Task: estimate the HSE06+D3(BJ) result for a two-dimensional crystal of HgSnSe2 (remark: doubtful).
Answer: ionisation energy 5.14 eV

Q: What does TASK give for a two-dimensional crystal of NbS2H (two layers, parallel, S over H)?
A: The ionisation energy is 6.60 eV.

Task: estimate the r2SCAN-L result for a sheet of GaAlSeS (two layers, parallel, Se over Se) (remark: doubtful).
Answer: ionisation energy 5.07 eV

Q: What does DFT-LDA give for a two-dimensional crystal of Ag2BrI (two layers, turned 180°, I over a hollow) (remark: doubtful)?
A: The ionisation energy is 6.24 eV.

Q: What does rVV10 give for a two-dimensional crystal of VSe2H (two layers, turned 180°, Se over H)?
A: The ionisation energy is 5.65 eV.

Q: What does DFT-LDA give for a sheet of SrH2S2 (two layers, turned 180°, H over S)?
A: The ionisation energy is 5.23 eV.

Q: What does rev-vdW-DF2 give for a two-dimensional crystal of PbAt2 (two layers, turned 180°, At over At)?
A: The ionisation energy is 5.88 eV.

Q: What does r2SCAN+D3(BJ) give for a two-dimensional crystal of Te2Se (two layers, parallel, Te over Te) (remark: doubtful: a label or description may not fit the structure that was computed)?
A: The ionisation energy is 5.86 eV.

Q: What does HSE06 hybrid DFT give for a two-dimensional crystal of CrSCl (two layers, parallel, Cl over Cr) (remark: doubtful)?
A: The ionisation energy is 7.87 eV.

Task: estimate the DFT-LDA result for a two-dimensional crystal of BSe.
Answer: ionisation energy 5.78 eV

Task: estimate the HSE06+D3 result for a two-dimensional crystal of LuOBr (two layers, turned 180°, Br over O).
Answer: ionisation energy 7.98 eV

Task: estimate the DFT-LDA result for a two-dimensional crystal of GeP (two layers, turned 180°, P over Ge) (remark: doubtful).
Answer: ionisation energy 5.14 eV